Calculated properties

Sc5Ga4 (C2/m)
functional: r2SCAN meta-GGA
reflectance (λ = 450 nm): 41 %
reflectance (λ = 550 nm): 45 %
reflectance (λ = 633 nm): 51 %
reflectance (λ = 650 nm): 54 %

BiCrS₂ (R3̄m, rhombohedral)
functional: r2SCAN meta-GGA
reflectance (λ = 450 nm): 41 %
reflectance (λ = 550 nm): 42 %
reflectance (λ = 633 nm): 39 %
reflectance (λ = 650 nm): 38 %

ScZr₅ (P6̄2m, hexagonal)
functional: r2SCAN meta-GGA
reflectance (λ = 450 nm): 60 %
reflectance (λ = 550 nm): 63 %
reflectance (λ = 633 nm): 61 %
reflectance (λ = 650 nm): 61 %

Ir₂YZr₃ (Pmc2₁, orthorhombic)
functional: r2SCAN meta-GGA
reflectance (λ = 450 nm): 44 %
reflectance (λ = 550 nm): 47 %
reflectance (λ = 633 nm): 49 %
reflectance (λ = 650 nm): 49 %